r2SCAN+rVV10 gives the etch step (*CH2)SiF3 + HF(g) + NH3(g) → *CH3 + NH3(g) + SiF4(g) (HF breaking the last Si-C back bond, with NH3 as the proton's relay) on α-cristobalite SiO2(101) at a single-silanol coverage of 4.9 groups/nm² (cell area 1.63 nm²) a zero-point energy correction to the reaction energy from separated reactants to separated products of 0.07 eV.